Calculated properties

Compound; Space group; System; Theory; Lowest zone-center optical phonon frequency (negative if imaginary) [cm^-1]
W3S8O; Cmmm, no. 65; at 2 GPa; MACE-MPA-0 (machine-learned potential); -520.3
Au2CoSnS4; I-42m; -; DFT (PBEsol); 32.71